lanthanum nickel arsenide LaNiAs$_2$ [P4/nmm] | hybrid DFT (HSE06) | volume 20.4 Å³ per atom
TaNbB3 [Amm2], +0.5% uniaxial strain along [010] | MACE-MPA-0 (machine-learned potential) | volume 10.2 Å³ per atom